Computed values

splitting of surface-bound Mo(NH2)Cl2 into surface-bound Mo(NH)Cl2 and one hydrogen adatom on the (001) face of beta-Mo2N terminated by molybdenum and nitrogen by rev-vdW-DF2 -> N-H distance in the transition state (breaking bond) 1.43 Å, magnitude of the transition state's imaginary frequency (rigid slab) 1288 cm-1, net Bader charge on the adsorbate in the transition state -0.89 e, zero-point correction to the forward barrier -0.24 eV
rearrangement of adsorbed Ta(NH3)Cl3 to adsorbed Ta(HCl)(NH2)Cl2 on the N-terminated (10-11) surface of ε-TaN by rev-vdW-DF2 -> N-H distance in the transition state (breaking bond) 1.47 Å, Cl-H distance in the transition state (forming bond) 1.47 Å, magnitude of the transition state's imaginary frequency (rigid slab) 579 cm-1, net Bader charge on the adsorbate in the transition state -0.12 e, zero-point correction to the forward barrier -0.21 eV